Simulation summary

According to LDA, K3 Li1 O2 Rb2 Te1 (space group No. 25) (remark: doubtful) has a hole mass (harmonic mean over directions) of 2.393 m_e.

According to r2SCAN+SOC, HfAu2Mg (space group P4/mmm) has a density of states within about 0.2 eV of the Fermi level of 0.647 states/eV per atom and a mean Fermi velocity of 5.143 10⁵ m/s.

According to SevenNet-l3i5+D3(BJ) (machine-learned potential), Mg2LaTaO6 (space group R-3) has an elastic constant C44 of 65.23 GPa, a Poisson's ratio (Hill average) of 0.292, a longitudinal speed of sound in a polycrystal of 6.330 km/s, a transverse speed of sound in a polycrystal of 3.429 km/s and an elastic Debye temperature of 485.9 K.

At the PBEsol level, Al2 Ru1 Ti1 (space group No. 216) shows a hole mass (harmonic mean over directions) of 0.611 m_e, a shear modulus (Hill average) of 55.18 GPa, a Young's modulus (Hill average) of 149.6 GPa, an elastic constant C11 of 192.8 GPa and an elastic constant C12 of 161.7 GPa.

At the HSE06 level, Mg2Zn5S5Te2 (space group R3m) shows a formation energy of -0.99 eV/atom.

According to PBEsol, C4 Ti3 Zr1 (space group No. 65) has a phonon-limited resistivity at 300 K of 15.7 μΩ cm.

According to r2SCAN, Ga2 In3 N5 (space group No. 160) has a density of 6.622 g/cm³, a mean distance to the nearest neighbour of 2.025 Å, a lattice constant a of 3.391 Å, a lattice constant c of 41.85 Å and a mean distance from the In site to its 4 nearest neighbours of 2.131 Å.

At the PET-MAD-S 1.6+D3(BJ) (machine-learned potential) level, Br1 F2 Na1 (space group No. 194) (remark: without LO-TO splitting) shows a highest zone-center phonon frequency of 511 cm-1.

At the SOGGA level, HfTiN2 (space group I41/amd) shows a calculated band gap of 0.00 eV.

At the mTASK level, Ca1 Co1 Cu2 O4 (space group No. 123) shows a net magnetic moment of 0.39 μB/atom.

According to HSE06, Hf1 S4 Sr2 (space group No. 55) has a calculated smallest direct gap of 2.424 eV.

At the PBEsol level, CaBeSi (space group F-43m) (remark: doubtful) shows a mean electronic relative permittivity of 13.91 and a long-wavelength refractive index (mean over directions) of 3.729.